Computed values

formula & space group & case & functional & remark & result \\
\hline
Co₄Mn & I4/m, #87 & (101) facet, t_film = 8.7 Å & optPBE-vdW & - & magnetic moment per atom 1.97 Bohr magnetons per atom \\
NbHf₃CN₂ & Imm2, #44 & V_Nb (q = 0), pure-element reservoirs, 35-atom supercell & r²SCAN+SOC & doubtful: it includes the strain energy of another functional's geometry & formation energy E_f 3.50 eV \\
Sn₂IrRhCa & P4/nmm, #129 & (100) facet, t_film = 4.4 Å & vdW-DF3-opt1 & - & work function Φ 4.01 eV \\
GaPO₂S₂ & P1, #1 & - & DFT-HSE06 & - & calculated largest energy gap near the Fermi level 4.315 eV; calculated E_LUMO − E_HOMO 4.315 eV \\
2H-silicon carbide & P6₃mc, #186 & Au_Si, on 1 of 36 sublattice sites & DFT-PBEsol & doubtful: the moment doesn't fit the electron count, so bands are partly filled on this k-mesh & net spin magnetization integrated over the cell 1.222 Bohr magnetons; highest spin moment of any atom 0.197 Bohr magnetons \\
TaNb2Si6 & C222 & - & DFT-PBEsol & - & bulk modulus 191 GPa \\
HgZn₂CdSe₄ & I4̄, #82 & - & DFT-PBEsol & - & effective mass of electrons 0.04 m₀ \\
AlNbTiN & P6̄m2, #187 & Tiᵢ (q = 0), 32 atoms/cell & HSE03 & - & N(E) within ~0.4 eV of EF 0.417 states/eV per atom \\
In4Hf3O12 & P1 & - & DFT-r2SCAN & - & effective mass of electrons 0.34 m₀ \\
Sr₄N₂HBr & R3̄m, #166 & O_N, on 1 of 8 sublattice sites & DFT-HSE06 & doubtful & net spin magnetization integrated over the cell 0.500 Bohr magnetons; highest spin moment of any atom 0.020 Bohr magnetons \\
Zn₃TiSc₂ & P4/mmm, #123 & (110) facet, t_film = 4.6 Å & DFT-PBEsol & - & N(E) within ~0.2 eV of EF 1.387 states/eV per atom \\
TiNbS₂Se₂ & C2/m, #12 & - & DFT-HSE06 & - & calculated bandgap energy 0.00 eV \\
In₂AuNi₂ & P4/mbm, #127 & Pb_In, on 1 of 12 sublattice sites & r²SCAN+rVV10 & - & substitution energy 0.67 eV \\
Ni₂Pt₃Fe₄Mn & C2/m, #12 & - & r²SCAN+rVV10 & - & N(E) within ~0.4 eV of EF 0.613 states/eV per atom; near-EF spin polarization -55.87 %; highest spin moment of any atom 3.801 Bohr magnetons \\
RhSr₂BaO₅ & Immm, #71 & (010) facet, t_film = 11.9 Å & optPBE-vdW & doubtful & work function Φ 4.23 eV \\
SnGe₁₁ & Cm, #8 & Bi_Sn, on 1 of 4 sublattice sites & HISS & - & N(E) within ~0.4 eV of EF 0.134 states/eV per atom \\